RbInI4O12 (space group C2) / MACE-MPA-0 (machine-learned potential) / bulk modulus: 12 GPa